First-principles data

a 5-atom Mo cluster on α-cristobalite SiO2(101) with 4.9 F per nm², lowest form found, unreacted with the surface
functional: r²SCAN+rVV10
remark: this method missed its lab check; rests on an intact structure that is metastable against reacting with the surface
binding energy per atom against isolated adatoms (positive if bound): 2.49 eV
energy to detach one atom as an isolated adatom: 3.62 eV
energy per atom relative to the bulk metal: 3.29 eV
binding energy per atom against free atoms (positive if bound): 2.70 eV
energy to split into adsorbed clusters of 3 and 2 atoms: 4.89 eV